First-principles data

clean NiSi(010) (Pnma setting, b the shortest axis), F atom (in F3Si; bonded to Si; one of 3 alike) of reacted SiF4 (split into F3Si (on Si) and F (on Si)), adsorbate coverage of 0.89 per nm²; r2SCAN ΔSCF on r2SCAN+rVV10 geometries (remark: not checked against measurements; the thin slab distorts; the surface is metastable, as it has a lower form; other products may be lower); ΔBE(F 1s) vs. F bonded to Si in SiF₄(g) (adsorbate-free surface work function Φ added): -3.77 eV; initial-state part of BE(F 1s) + Φ(adsorbate-free surface) − BE(1s of Si-bonded F in SiF₄ gas): -0.98 eV; final-state contribution to the F 1s core-level shift relative to F bonded to Si in gas-phase SiF₄, with the work function of the adsorbate-free surface added: -2.79 eV